compound; symmetry; case; method; remark; result
cesium chromium selenide CsCrSe₂; #160; -; DFT (r2SCAN); -; net magnetic moment μ 0.75 μB per atom
HfTi2Se; Cmcm; (010) surface, 14.6 Å film; hybrid DFT (HSE06); -; calculated bandgap energy 0.00 eV
BaPt₂Ga₂ intermetallic; #139; neutral gallium vacancy, cell size N_atoms = 25; DFT (r2SCAN); -; density of states within about 0.4 eV of the Fermi energy 0.480 states/eV per atom
vanadium iron sulfide VFe₂S₄; #8; -; PBEsol+SOC; doubtful: it includes the strain energy of another functional's geometry; enthalpy of mixing ΔH_mix from the C2/m end members V₃S₄ and Fe₃S₄ -46.22 meV/atom
Ca3RuFe2O9; P-3m1; -; DFT (PBEsol); -; "density of states within about 0.4 eV of the Fermi energy 0.415 states/eV per atom; spin polarisation near the Fermi level 21.47 %; ω_max(Γ) of the simulation cell 721.1 cm⁻¹; largest atomic spin magnetic moment 2.681 μ_B"
LaAsO4; I41/a; Sb substituting for As, 1 in 10; PET-OMat-S (machine-learned potential); -; ΔE_sub 0.37 eV
Cl1 I1 Rb1; #2; (100) surface, 9.1-Å-thick slab; r2SCAN+D3(BJ)-ATM; -; calculated bandgap energy 2.22 eV
Fe₂Pd₆CuAg intermetallic; #8; -; EAM (force field); -; θD from elastic constants 286.8 K